formula	space group	functional	result
Ca2PtZn	P4/mmm	DFT-r2SCAN	N(E$_{F}$) with SOC 0.54 per eV per atom; cohesive energy per atom with spin-orbit coupling (SOC) 3.26 eV/atom
tetragonal Pt$_{5}$AgZn$_{4}$	P4/mmm, No. 123	DFT-r2SCAN	N(E$_{F}$) with SOC 0.25 per eV per atom
VTeSe4	P-1	r2SCAN+rVV10	N(E$_{F}$) with SOC 0.23 per eV per atom
tetragonal VW$_{2}$Ru$_{5}$B$_{2}$	P4/mbm, No. 127	DFT-r2SCAN	N(E$_{F}$) with SOC 0.38 per eV per atom; cohesive energy per atom with spin-orbit coupling (SOC) 6.53 eV/atom